DFT results

Q: What does r²SCAN molecular dynamics give for the recoil ejection of H from the surface of H:Si0.5Ge0.5(100)-2×1 with one terminal H on each of the two atoms of every dimer (kick 25° from the outward normal at a random open azimuth to the outermost H, which has 1 H-Ge bond to the surface, 1.22 nm² cell at 0 K) (remark: not checked against measurements)?
A: The energy threshold for recoil-induced ejection (E_thr) is 3.35 eV and the ratio of the recoil energy threshold to the removal energy with atoms held fixed is 1.06.

Q: What does r²SCAN molecular dynamics give for the recoil ejection of In from the surface of clean InP(110) surface (kick 25° from the outward normal at a random open azimuth to the In atom with 3 In-P bonds to the surface, 0.64 Å below the highest atom, 1.47 nm² cell at 0 K) (remark: not checked against measurements)?
A: The energy threshold for recoil-induced ejection (E_thr) is 6.60 eV and the ratio of the recoil energy threshold to the removal energy with atoms held fixed is 1.11.

Task: estimate the r²SCAN molecular dynamics result for the recoil ejection of HfF5 from the surface of HfO2(-111) (monoclinic, fluorinated, 18.3 F/nm²) (HfF5 incl. shared ligands, outward surface-normal kick, 3 Hf-O, 7 F-Hf surface bonds, Hf 1.78 Å below the top atom, 1.31 nm² cell, 0 K) (remark: not checked against measurements; may be off, as the trajectory didn't conserve energy well; the threshold for a recoil of one of its atoms alone could be quite different).
Answer: threshold kick energy for the Hf to escape as HfF4 11.2 eV

Q: What does r²SCAN molecular dynamics give for the recoil ejection of Zr from the surface of uncovered (-111) face of ZrO2 in the monoclinic phase (1.33 nm² slab at 0 K, Zr launched along the outward normal from 0.90 Å below the top atom, 6 bonds to substrate O) (remark: not checked against measurements; may be off, as the trajectory didn't conserve energy well; the free atom's calculated spin isn't the real one's; it passes close to another atom)?
A: The threshold kick energy for the Zr to escape as ZrO2 is 17.7 eV.